Calculated properties

GW (G0W0@r2SCAN) run on In2Al3N5 in R3m finished: calculated band gap = 2.06 eV
r²SCAN run on MnPb2 in I4/mcm (remark: not the ground state) finished: magnetic moment = 1.34 μB per atom
PBEsol+DMFT run on Cu3Au-type Mn₃Ge, +1.2% uniaxial strain along [001] finished: largest lasting moment of a d shell in the paramagnet = 2.891 μB, largest instantaneous moment of a d shell = 3.235 μB
LDA run on VTa₂ in #139 finished: volume = 15.7 Å³ per atom
r²SCAN run on Ti4N5 in I4/m (remark: without LO-TO splitting) finished: highest zone-center phonon = 639 cm⁻¹
LDA run on AsSeCl in #12, at 2 GPa finished: calculated smallest direct gap = 1.263 eV
LDA run on Zr₄Sc₂C₃ in #12 finished: density of states within about 0.2 eV of the Fermi level = 0.730 states/eV per atom
r2SCAN+D3(BJ) run on MgNbVO₂F₈ in #8 finished: lowest optical phonon at the zone centre (negative if imaginary) = 42.51 cm⁻¹
LDA run on AgSnBi in F-43m finished: density of states within about 0.2 eV of the Fermi level = 0.348 states/eV per atom, mean Fermi velocity = 6.316 10⁵ m/s
HSE run on AgCuAl in P-3m1 finished: volume = 14.8 Å³ per atom
PET-OMAD-S (machine-learned potential) run on Ga6Sb3SeS2 in C2/m finished: formation energy = -0.15 eV per atom
PET-OMat-S (machine-learned potential) run on Ta₂RuN in #187 finished: shear modulus (Hill average) = 88.66 GPa, Young's modulus (Hill average) = 238.7 GPa, elastic constant C11 = 402.1 GPa, elastic constant C12 = 165.3 GPa, elastic constant C13 = 162.3 GPa, elastic constant C33 = 565.3 GPa
r2SCAN-L run on ZrTiNi in #129 finished: density of states within about 0.2 eV of the Fermi level = 1.071 states/eV per atom
HSE run on ordered Ta₅Mo₀.₅W₀.₅ in #12, -1.5% biaxial strain in the (001) plane finished: calculated band gap = 0.00 eV
r²SCAN run on Cu₂MoBr₆ in #148, +1.2% biaxial strain in the (0001) plane finished: density of states within about 0.2 eV of the Fermi level = 0.592 states/eV per atom, spin polarisation near the Fermi level = 98.85 %, largest spin moment on one atom = 1.999 μB
PET-OMAD-S (machine-learned potential) run on FeRuSi₂ in #123 finished: transverse speed of sound in a polycrystal = 3.831 km/s, elastic Debye temperature = 566.2 K